{"formula": "alpha-lithium gallium oxide", "sg": "R-3m", "xc": "an optimally tuned hybrid (PBE-based, with a spin-orbit correction)", "computed smallest vertical gap minus fundamental gap at the optimally tuned hybrid level [eV]": 0.19}
{"formula": "PbLaAlS4", "sg": "P21", "xc": "an optimally tuned hybrid (PBE-based, with a spin-orbit correction)", "computed smallest vertical gap minus fundamental gap at the optimally tuned hybrid level [eV]": 0.08}
{"formula": "NaGe3P3", "sg": "Pmc21", "xc": "an optimally tuned hybrid (PBE-based, with a spin-orbit correction)", "computed smallest vertical gap minus fundamental gap at the optimally tuned hybrid level [eV]": 0.29}
{"formula": "HgWO4 (mercury(II) tungstate)", "sg": "P2/c", "xc": "an optimally tuned hybrid (PBE-based, with a spin-orbit correction)", "computed smallest vertical gap minus fundamental gap at the optimally tuned hybrid level [eV]": 0.36}
{"formula": "defect chalcopyrite CdIn2Te4", "sg": "I-4", "xc": "an optimally tuned hybrid (PBE-based, with a spin-orbit correction)", "computed smallest vertical gap minus fundamental gap at the optimally tuned hybrid level [eV]": 0.00}
{"formula": "valentinite (antimony(III) oxide)", "xc": "an optimally tuned hybrid (PBE-based, with a spin-orbit correction)", "computed smallest vertical gap minus fundamental gap at the optimally tuned hybrid level [eV]": 0.00}
{"formula": "LiInGeTe4", "sg": "I-4", "xc": "an optimally tuned hybrid (PBE-based, with a spin-orbit correction)", "computed smallest vertical gap minus fundamental gap at the optimally tuned hybrid level [eV]": 0.42}
{"formula": "La2O2Te (lanthanum oxytelluride)", "sg": "I4/mmm", "xc": "an optimally tuned hybrid (PBE-based, with a spin-orbit correction)", "computed smallest vertical gap minus fundamental gap at the optimally tuned hybrid level [eV]": 0.17}
{"formula": "CdSiTeO6", "sg": "P312", "xc": "an optimally tuned hybrid (PBE-based, with a spin-orbit correction)", "computed smallest vertical gap minus fundamental gap at the optimally tuned hybrid level [eV]": 0.48}
{"formula": "NaNbO2(OH)2", "sg": "Pc", "xc": "an optimally tuned hybrid (PBE-based, with a spin-orbit correction)", "computed smallest vertical gap minus fundamental gap at the optimally tuned hybrid level [eV]": 0.00}
{"formula": "HgTe2O5", "sg": "P21", "xc": "an optimally tuned hybrid (PBE-based, with a spin-orbit correction)", "computed smallest vertical gap minus fundamental gap at the optimally tuned hybrid level [eV]": 0.22}
{"formula": "K3Sn2O3Br", "sg": "P-3m1", "xc": "an optimally tuned hybrid (PBE-based, with a spin-orbit correction)", "computed smallest vertical gap minus fundamental gap at the optimally tuned hybrid level [eV]": 0.00}
{"formula": "Aurivillius-phase SBT", "sg": "Cmc21", "xc": "an optimally tuned hybrid (PBE-based, with a spin-orbit correction)", "computed smallest vertical gap minus fundamental gap at the optimally tuned hybrid level [eV]": 0.06}
{"formula": "GaB2F7", "sg": "P1", "xc": "an optimally tuned hybrid (PBE-based, with a spin-orbit correction)", "computed smallest vertical gap minus fundamental gap at the optimally tuned hybrid level [eV]": 0.12}
{"formula": "CsSn2Br5", "sg": "I4/mcm", "xc": "an optimally tuned hybrid (PBE-based, with a spin-orbit correction)", "computed smallest vertical gap minus fundamental gap at the optimally tuned hybrid level [eV]": 0.18}
{"formula": "MgZnSi2O6", "sg": "Pbcn", "xc": "an optimally tuned hybrid (PBE-based, with a spin-orbit correction)", "computed smallest vertical gap minus fundamental gap at the optimally tuned hybrid level [eV]": 0.04}